Calculated properties

| crystal | space group | theory | ratio of the heavier carrier's mean mass to the lighter one's in r2SCAN |
|---|---|---|---|
| YI<sub>3</sub> | R-3 | derived from a calculation of effective masses (r2SCAN on HSE06+D3's structure, without spin-orbit coupling) | 1.57 |